First-principles data

Crystal; Symmetry; System; Functional; Remark; Surface energy σ [J m-2]
ReMo2Nb; Immm, orthorhombic; (010)-oriented surface; r2SCAN+rVV10; -; 3.34
Rh2KP2; I4/mmm, tetragonal; (001)-oriented surface, same orientation, cut at a different position; PBE; -; 0.50
RhPrGe3; I4mm, tetragonal; (101)-oriented surface; r²SCAN; -; 1.16
GeVSe; P4/nmm, tetragonal; (001)-oriented surface; r²SCAN; -; 0.14
Rh5Ba2B4; Fddd, orthorhombic; (111)-oriented surface; r²SCAN; -; 1.19
Ru2PaCa; Fm-3m, cubic; (311)-oriented surface, same orientation, cut at a different position; r²SCAN; -; 1.01
YGeBr2Cl3; P2_1/m, monoclinic; (001)-oriented surface; r2SCAN+D4; -; 0.14
BaInSiH; P3m1; (01-11) surface; r2SCAN+rVV10; may be polar; 0.98